When FrK4Br5 (space group Immm) is calculated with HLE16, the mean clamped-ion dielectric constant is 2.094 and the orientationally averaged refractive index in the long-wavelength limit is 1.447.